Formula  Symmetry  System  Functional  Remark  Result  expt.
CuAl2-type iron distannide  -  -  HSE12s  not the ground state  D(E) averaged from about 0.4 eV below to about 0.4 eV above EF 0.378 states/eV per atom; spin polarisation of the electronic states near the Fermi level -6.30 %; largest on-site spin moment 3.206 Bohr magnetons  ordered moment 1.64 μB (C16 (CuAl2 type), for Fe, 5 K)
SrCu3  #166  Ag-on-Cu substitution (Ag(Cu)) (site 1 of 2), 1 of 24 replaced  BEEF-vdW  -  D(E) averaged from about 0.4 eV below to about 0.4 eV above EF 0.384 states/eV per atom  -
ordered Mg2Si0.5Ge0.5O4  #216  -  DFT-r2SCAN  -  electron band mass 0.38 m_0  -
HfZr2N  #71  -  DFT-PBEsol  without LO-TO splitting  highest-frequency Γ mode without LO–TO splitting 569 cm^-1  -
Ag5Bi2O6  P-31m  -  DFT-r2SCAN  -  D(E) averaged from about 0.4 eV below to about 0.4 eV above EF 0.259 states/eV per atom  -
YFBr2  #71  2D sheet, 2L  r2SCAN+D3(BJ)  -  computed smallest valence-to-conduction band gap at the same k-point 4.249 eV  -
Tl2ReCl6  Fm-3m  Cd substituting for Tl, 1 in 8  DFT-HSE06  not the ground state; doubtful: the cell's symmetry or starting geometry may have kept it from a lower structure  computed widest DOS gap near the Fermi level EF 1.547 eV; computed electronic gap between occupied and empty levels 1.547 eV  -
LaBSiO5  #144  neutral O-site vacancy (V(O)) (site 3 of 5), 24-atom supercell, referenced to the pure elements  DFT-PBEsol  -  defect formation enthalpy ΔHf 5.75 eV  -
AlB2-type magnesium diboride  #191  Ag-on-Mg substitution (Ag(Mg)), 1 of 24 replaced  DFT (LDA)  -  D(E) averaged from about 0.4 eV below to about 0.4 eV above EF 0.217 states/eV per atom  -
InAlTe3  #14  (010) slab, 12.2 Å slab  DFT-PBEsol  -  surface formation energy 0.22 J/m^2  -
Zr2AgSe4  #141  -  DFT-HSE06  -  D(E) averaged from about 0.4 eV below to about 0.4 eV above EF 0.375 states/eV per atom  -
CsInVCl6  #149  (11-20) slab, 6.5 Å slab  DFT (LDA)  not the ground state  conduction band minimum below the vacuum level 4.30 eV  -